Computed values

| Compound | Symmetry | Case | Functional | Result |
|---|---|---|---|---|
| TaPt3Se8 | #164 | v_Se^{×} center (site 4 of 4), 36-atom simulation cell, with respect to the elemental phases | r²SCAN+D3(BJ) | defect formation energy 1.88 eV |
| germylpotassium | #11 | In_Ge center, 1 in every 6 substituted | DFT-LDA | net spin moment of the cell 1 μB; largest spin moment on one atom 0.690 μB |
| CaLaCo4Ge4 | #123 | - | PET-OMat-S (machine-learned potential) | volume 16.9 Å³ per atom |
| RbLiSe | #129 | - | PET-MAD-S 1.6 (machine-learned potential) | volume 26.6 Å³ per atom |
| TaNbW2S8 | #156 | v_W^{×} center (site 2 of 2), 36-atom simulation cell, with respect to the elemental phases | r²SCAN+rVV10 | defect formation energy 5.70 eV |
| Cr2TiNbN4 | P1 | - | GGA-PBEsol | lattice constant a 2.980 Å; lattice constant b 5.118 Å; lattice constant c 9.798 Å |
| Cd3ZnS2Te2(11-20) surface | #156 | 6.4 Å thick layer | HSE | calculated band gap 2.62 eV |
| WMo9 | #123 | Ta_W center, 1 in every 4 substituted | GGA-PBEsol | substitution energy -0.55 eV |